{"formula": "Hf0.5Zr0.5O2:Ti (Pca2₁, Ti on 12.5% of cation sites)", "case": "coherently strained (111) film, +2% biaxial, disorder represented by one Hf14Zr14Ti4O64 quasirandom cell, single ferroelectric domain, 1-axis long, 3-axis parallel to the fluorite-referenced polarization", "xc": "r²SCAN", "remark": "not checked against measurements", "effective thin-film piezoelectric coefficient d33,f (substrate-clamped, along the surface normal) [pm/V]": -4.56}
{"formula": "polar orthorhombic (Pca21) HfO2 with Lu on 6.25% of the cation sites and compensating vacancies on 1.56% of the O sites", "case": "(111) film at 0% biaxial strain, one quasi-random Hf30Lu2O63 cell, single domain, axis 1 the long one and 3 along the polarization as counted from fluorite", "xc": "PBEsol", "remark": "not checked against measurements", "effective thin-film piezoelectric coefficient d33,f (substrate-clamped, along the surface normal) [pm/V]": -1.48}